Computed values

optB88-vdW predicts that WCoGe2Si2 (space group P4/mmm) has a density of states within about 0.4 eV of the Fermi energy of 0.353 states/eV per atom.
r2SCAN predicts that a neutral Rh-on-In antisite defect in MnRh2In (space group P4/mmm, #123) (32-atom supercell at -1% (001) epitaxial strain) has a density of states within about 0.4 eV of the Fermi energy of 0.709 states/eV per atom, a spin polarization near EF of 38.66 %, a net spin magnetisation per cell of 36.68 Bohr magnetons and a largest local magnetic moment (spin contribution) of 3.958 Bohr magnetons.
r2SCAN predicts that LaRhGe2 (space group Cmcm) has a density of states within about 0.4 eV of the Fermi energy of 0.489 states/eV per atom.
PBEsol predicts that Hf on the Ti site in alpha-TiPd (1 of 16 replaced) has a density of states within about 0.4 eV of the Fermi energy of 1.147 states/eV per atom.
vdW-DF2 predicts that Ti7VSi8 (space group Pmmm) has a density of states within about 0.4 eV of the Fermi energy of 0.634 states/eV per atom.
r2SCAN+D3(BJ) predicts that Hf3ZrC2N2 (space group C2/m, #12) has a density of states within about 0.4 eV of the Fermi energy of 0.218 states/eV per atom.
PBEsol gives Ta2Pd4Ag2Hg (space group Cm, #8) a density of states within about 0.4 eV of the Fermi energy of 0.486 states/eV per atom and an alloy formation enthalpy from the C2/m parent compounds Ta2Pd4Hg3 and Ta2Pd4Ag3 of -19.07 meV atom⁻¹.
vdW-DF2 gives the neutral Ir vacancy in IrSn4 (space group C2/m, #12) (30-atom host supercell) a density of states within about 0.4 eV of the Fermi energy of 0.434 states/eV per atom.
r2SCAN+SOC predicts that Pb on the Ga site (10-fold site) in ScPdGa4 (space group P21/m, #11) (1 of 16 replaced) has a density of states within about 0.4 eV of the Fermi energy of 0.302 states/eV per atom.
PBEsol predicts that Mn on the Nb site in Zr2NbSi2 (space group P4/mbm, #127) (1 of 6 replaced) has a density of states within about 0.4 eV of the Fermi energy of 0.529 states/eV per atom, a spin polarization near EF of 0.09 %, a net spin magnetisation per cell of 2.36 Bohr magnetons and a largest local magnetic moment (spin contribution) of 2.910 Bohr magnetons.
r2SCAN predicts that WPd6In (space group P4/mmm, #123) has a density of states within about 0.4 eV of the Fermi energy of 0.624 states/eV per atom.
vdW-DF2 predicts that Sc6RuCo (space group I4/mmm, #139) has a density of states within about 0.4 eV of the Fermi energy of 1.317 states/eV per atom and a largest local magnetic moment (spin contribution) of 0.000 Bohr magnetons.
r2SCAN predicts that Li substituting for Au in CrPd2Au (space group P4/mmm) (1 in 8) has a density of states within about 0.4 eV of the Fermi energy of 0.793 states/eV per atom, a spin polarization near EF of 59.27 %, a net spin magnetisation per cell of 29.43 Bohr magnetons and a largest local magnetic moment (spin contribution) of 3.674 Bohr magnetons.
TASK gives Pd3Ag2S (space group P4132, #213) a density of states within about 0.4 eV of the Fermi energy of 0.309 states/eV per atom.
PBEsol predicts that Sr on the Ba site in BaPd5 (space group P6/mmm, #191) (1 of 6 replaced) has a density of states within about 0.4 eV of the Fermi energy of 0.863 states/eV per atom.
HISS gives the neutral Sc vacancy in ScPdNi4 (space group F-43m, #216) (24-atom host supercell) a density of states within about 0.4 eV of the Fermi energy of 0.642 states/eV per atom.
r2SCAN+SOC gives Ti4SbN2S (space group P-6m2, #187) a density of states within about 0.4 eV of the Fermi energy of 0.467 states/eV per atom.
PBEsol gives In on the vanadium site in B2 VRu (doped with 6.25% indium) a density of states within about 0.4 eV of the Fermi energy of 1.421 states/eV per atom.
LDA gives C15 TaCr2 a density of states within about 0.4 eV of the Fermi energy of 1.082 states/eV per atom.
vdW-DF-cx gives V2PtSi2 (space group P4/mbm, #127) a density of states within about 0.4 eV of the Fermi energy of 0.766 states/eV per atom.
v2-sregTM gives Al on the Pd site in PdNiGe (space group P4/nmm, #129) (1 of 8 replaced) a density of states within about 0.4 eV of the Fermi energy of 0.391 states/eV per atom.
r2SCAN+rVV10 gives a neutral Pd-on-Ni antisite defect in SrPdNiZn (space group R3m, #160) (32-atom host supercell) a density of states within about 0.4 eV of the Fermi energy of 0.454 states/eV per atom.
HISS predicts that S substituting for P (site 1 of 2) in LiUFe4P4 (space group Cmmm) (8.33% S) has a density of states within about 0.4 eV of the Fermi energy of 0.286 states/eV per atom.
r2SCAN+SOC predicts that a neutral Ti-on-Hf antisite in HfZrTi3N5 (space group I4mm) (50-atom cell) has a density of states within about 0.4 eV of the Fermi energy of 0.415 states/eV per atom.